cubic LiNa$_{3}$H$_{4}$ (Pm-3m) / PBEsol / mean high-frequency relative permittivity: 3.414
tetragonal perovskite lead(II) titanate / PBEsol / mean high-frequency relative permittivity: 6.251 / static refractive index n(0) averaged over directions: 2.500 [experimental value: electronic permittivity = 6.25, refractive index = 2.75 (tetragonal, at 589 nm)]
triclinic Cd$_{3}$ZnBe$_{2}$Te$_{6}$ (P1) / PBEsol / mean high-frequency relative permittivity: 8.525 / static refractive index n(0) averaged over directions: 2.920
YSc2InN4 (I4/mmm) / PBEsol (remark: doubtful) / mean high-frequency relative permittivity: 10.41 / static refractive index n(0) averaged over directions: 3.227
monoclinic barium disulfide (C2/c) / PBE / mean high-frequency relative permittivity: 4.996 / static refractive index n(0) averaged over directions: 2.235
tetragonal Ba$_{2}$F$_{2}$ClI (P4mm) / PBEsol / mean high-frequency relative permittivity: 3.362 / static refractive index n(0) averaged over directions: 1.834 / birefringence Δn (n$_{e}$ − n$_{o}$): -0.046
monoclinic NaGeSiN$_{3}$ (Cm) / PBE / mean high-frequency relative permittivity: 4.605 / static refractive index n(0) averaged over directions: 2.146
monoclinic Ta$_{2}$InLuO$_{8}$ (P2) / r2SCAN / mean high-frequency relative permittivity: 4.413 / static refractive index n(0) averaged over directions: 2.101